First-principles data

Calculations on substitutional Au on the Ta site in amorphous Ta40W35Si25 (average over sites) with r²SCAN (remark: not checked against measurements; a learned potential made the glass; only 2 sites gave a value) yield a substitution energy with bulk Au and bulk Ta as reference states of 1.34 eV.

With HISS, we obtain for Zn_Y in C-type Y2O3 (Y site in a shell of 6 O, mean radius 2.28 Å, charge states -1 and -2 with net moments of 0 μB and 1 μB respectively) (remark: it has rearranged away from the named sites; one charge is never the lowest (negative U)) a generalised configuration coordinate offset ΔQ between the -1 and -2 charge states of 5.42 amu^½ Å and a largest atomic displacement between the -1 and -2 charge states of 0.61 Å.

With rev-vdW-DF2//r2SCAN+rVV10, we obtain for the etch step (*C)2(*CH)CH + NF2(g) → (*C)2(*CH)C• + NHF2(g) (NF2• taking H) on diamond(100)(2×1) with a single H on every dimer atom (1.01 nm² supercell) (remark: not checked against measurements; the product is barely a minimum) an energy change on forming the adsorbed products from the separated reactants of 0.79 eV and a desorption energy of the gas-phase product of 0.52 eV.

Calculations on an O atom (bonded to 1 In and 4 Zn; 3.35 Å from the defect) at two interstitial H from a split H2 (charge 0; as one H on metal and a hydroxyl; the metals nearest to either H are Zn at 1.6 Å, Zn at 2.3 Å, Zn at 2.4 Å, Zn at 2.4 Å and Zn at 2.6 Å) in a-In-Zn-O (cation ratio In:Zn = 1:3) with HSE06 on r2SCAN geometries (remark: such values missed their lab check; a learned potential made the glass) yield a NQCC C_Q for ¹⁷O of -0.76 MHz.

With LAK with a full core hole on r2SCAN geometries, we obtain for a hydroxyl's O at interstitial H (charge +1) in amorphous InGaZnO4 of low density (4.75 g/cm³) (remark: such values missed their lab check; a learned potential made the glass; some sites aren't minima in HSE06; some sites include a lasting rearrangement of the glass) an O K-edge XANES onset energy shift with respect to the same atom in the defect-free host, averaged over the 3 sites where the absorber is bonded to 2 In and 1 Ga of 1.89 eV, a ΔE_onset(O K-edge), defect minus pristine at the same atom, mean of 3 sites bonded to 3 In of 2.30 eV, an O K-edge XANES onset energy shift with respect to the same atom in the defect-free host, averaged over the 3 sites where the absorber is bonded to 1 In and 1 Ga of 1.83 eV, an O K-edge XANES onset-energy shift relative to the defect-free host at the same atom, averaged over the 4 sites coordinated by 1 In, 1 Ga and 1 Zn of 2.01 eV and an O K-edge XANES onset energy shift with respect to the same atom in the defect-free host, averaged over the 7 sites where the absorber is bonded to 1 In and 2 Zn of 1.98 eV.

With r2SCAN+rVV10//rev-vdW-DF2, we obtain for the reaction MoCl4(g) + 4 SiH3N(CH3)2(g) → MoSi2(s) + 4 CH3NCH2(g) + 2 SiCl2(g) + 8 H2(g) (remark: this method missed its lab check, putting depositions too far uphill) an electronic energy of reaction of 5.71 eV, a reaction free energy ΔG(T = 200 °C, p_i = 1 bar for each gas) of -0.61 eV, a reaction free energy ΔG(T = 300 °C, p_i = 1 bar for each gas) of -1.71 eV and a reaction free energy ΔG(T = 400 °C, p_i = 1 bar for each gas) of -2.82 eV.

Calculations on an O atom (neighbours Ga at 1.91 Å (which has 4 O), Ga at 2.06 Å (5 O), In at 2.24 Å (6 O), In at 2.30 Å (5 O); 2.44 Å from the defect) at an O vacancy (charge 0; the missing O was bonded to 2 In and 1 Ga; nearest metals In at 1.9 Å, In at 2.1 Å, Ga at 2.1 Å, In at 3.4 Å and In at 3.5 Å) in a-In-Ga-O (cation ratio In:Ga = 3:1) with r2SCAN with a full core hole (remark: such values missed their lab check; a learned potential made the glass; it may ionize in a larger cell) yield a change in oxygen K-edge X-ray absorption onset energy from that of the same atom without the defect of -0.43 eV and an O K-edge XAS centroid shift vs. the same atom in the defect-free structure of -0.15 eV.

With r2SCAN on HSE06 geometries, we obtain for the Te_Si–Pt_Si center in Si (charge +1, spin 1/2, about Cs symmetry, nucleus: Si with 1 Pt at 2.32 Å and 3 Si at 2.33 to 2.41 Å, 2.32 Å from the atom with the most spin, mean of 2 alike) (remark: the isotropic part lacks core polarization) a ²⁹Si Fermi contact term of -20.6 MHz and a ²⁹Si dipolar hyperfine coupling T (A∥ = a_iso + 2T) of -5.76 MHz.

Calculations on La_Zr in zircon (ZrSiO4) (charge 0, spin 1/2, about C1 symmetry, nucleus: Zr with 8 O at 2.05 to 2.31 Å, 2.11 Å from the atom with the most spin) with HSE (remark: the defect's images may have set the spin's place; the isotropic part is numerically unsure by about 3 MHz; the isotropic part lacks core polarization) yield a ⁹¹Zr principal hyperfine coupling constant of smallest magnitude of 10.5 MHz, a zirconium-91 principal hyperfine coupling (intermediate in magnitude) of 11.2 MHz and an A(⁹¹Zr) principal value (largest in magnitude) of 12.3 MHz.

Calculations on an O atom (bonded to 2 In and 2 Zn; 3.03 Å from the defect) at interstitial H (charge -1; as a hydroxyl; nearest metals Zn at 2.3 Å, Zn at 2.3 Å, Zn at 2.5 Å, Zn at 2.5 Å and In at 2.6 Å) in a-In-Zn-O (cation ratio In:Zn = 1:5) with HSE06 on r2SCAN geometries (remark: such values missed their lab check; a learned potential made the glass; it may ionize in a larger cell; metals trap two of the electrons, and in HSE06 such forms are almost never as stable as charge +1; the sign means little, as η is near 1) yield a NQCC C_Q for ¹⁷O of -1.51 MHz.

Calculations on the elementary step CH3CCH3* → CH3CCH2* + H* on the Al/Cu-terminated θ-CuAl2(101) surface with r2SCAN+rVV10//rev-vdW-DF2 (remark: not checked against measurements) yield a reaction energy E_rxn, non-interacting separate adsorbates of -0.31 eV.

Calculations on a Zr atom (in C7H11NZr; bonded to N and 5 C, and to 3 O of the surface) of the adsorbed product of the step O-H* + O-Zr(C5H5)(NMe2)2* → (O)2Zr(C5H5)(NMe2)* + HNMe2 (earlier: ZrCp(NMe2)3 binds at O-H and loses NMe2 as HNMe2) on hydroxylated hexagonal La2O3(0001), with 10.0 OH per nm² (coverage 0.83 per nm²) with HSE06 ΔSCF on r2SCAN+rVV10 geometries (remark: its lab check passed, but had no case like this; one of several forms of this termination; the surface is metastable, as it has a lower form; its calibration, in a metal, may not carry over; the product may have lower forms; a little less sure, as it converged slowly; less sure for a transition metal in a compound) yield a Zr 3d5/2 BE (vs. E_vac of the adsorbate-free surface, one-point calibration to experiment) of 184.15 eV.